Simulation summary

Formula	Space group	System	Method	Remark	Result	experiment
Mo2O5	Pmmn	-	r2SCAN+U	-	density 4.69 g/cm3	-
Pt5PbBi(0 0 1)	I4/mmm	-	RPBE	relaxed again to a volume 9% larger than its try's	RPBE ΔE_ads(*O) 1.73 eV; ΔE_ads(OH) at the RPBE level 0.74 eV; RPBE adsorption energy difference ΔE_O − ΔE_OH 0.99 eV	-
AlMoO3	R-3	-	r2SCAN+U	-	density 5.59 g/cm3; energy relative to competing phases 20 meV/atom	-
Sc2TaS6(1 1 1)	C2/m	-	r2SCAN+D4	-	surface energy σ 0.26 J m-2	-
Mn3FeOs4	Amm2	-	r²SCAN	-	cell volume per atom 13.2 A^3/atom	-
PbAs2O6	P6_3/mcm	-	r²SCAN	-	net magnetization 0.00 Bohr magnetons per atom	-
D03 Ta3W	Fm-3m	-	a learned potential, on slabs that it relaxed and DFT didn't	-	⟨γ⟩_Wulff (MLIP-relaxed slabs, not DFT-relaxed) 3.19 J m-2; Wulff area fraction of the main facet family from slabs relaxed with a machine-learning potential but not with DFT 62 %; flatness of the equilibrium crystal shape from slabs relaxed with a machine-learning potential rather than DFT 1; Wulff shape elongation (MLIP-relaxed slabs, no DFT relaxation) 1; ECS sphericity from MLFF-relaxed slabs without DFT relaxation 0.96	-
Er5Rh2B8	P-3m1	-	r²SCAN	-	cell volume per atom 13.0 A^3/atom	-
LaSCl	P4/nmm	-	r²SCAN	-	density 4.17 g/cm3; energy relative to competing phases 26 meV/atom; energy of cohesion 5.35 eV/atom	LaSCl (orthorhombic, α-CeSI type, Pbca): density = 4.16 g/cm³ (X-ray density, X-ray powder diffraction)
ScTi2Tc4(11-20)	R-3m	-	r²SCAN	-	surface energy σ 2.51 J m-2	-
Sc23MoTeSe23S24	P1	-	r²SCAN	the magnetic order is undecided	net magnetization 0.04 Bohr magnetons per atom	-
ordered In0.5Ga0.5F2	P2_1/c	neutral In vacancy (V_In), In-rich	r²SCAN	-	formation energy E_f 1.19 eV	-
BaLaHOF2	P4/nmm	-	r2SCAN+rVV10	-	density 5.20 g/cm3; energy of cohesion 5.52 eV/atom	-
Sc3As2S(0 1 0)	Immm	-	r²SCAN	-	electron work function 3.36 eV	-
LiCaH3	P6_3/mmc	-	r2SCAN+rVV10	-	cell volume per atom 12.2 A^3/atom	-
Y2GaSi	P21/m	-	r²SCAN	the magnetic order is undecided	net magnetization 0.00 Bohr magnetons per atom	-